Computed values

At the DFT (r2SCAN) level, an O vacancy near the interface of the (001) face of monoclinic HfO2 on amorphous SiO2 (a-SiO2 side, 2.0 Å from interface 1, site with 2 Si nearest neighbors) (remark: one site in one model; a metastable level in HSE06; the same calculation in HSE06 missed its lab check) shows a +2/+1 transition energy with respect to the valence-band top of monoclinic HfO2 of 3.43 eV.